transfer of a 1,3-cyclohexadiene ligand from adsorbed RuO(chd) to the Ru(0001) surface to leave adsorbed RuO, chd: 1,3-cyclohexadiene by rev-vdW-DF2 (remark: this method missed its lab check; the barrier may be far too high, as the path may not begin at the reactant's lowest pose; only an estimate, as no saddle converged) -> reaction barrier measured from the adsorbed reactant 1.60 eV
CH$_{3}$N* dissociation to CH$_{3}$* + N* at the (110) surface of molybdenum by optB88-vdW//rev-vdW-DF2 (remark: the same calculation in rev-vdW-DF2 missed its lab check) -> reaction barrier measured from the adsorbed reactant 1.55 eV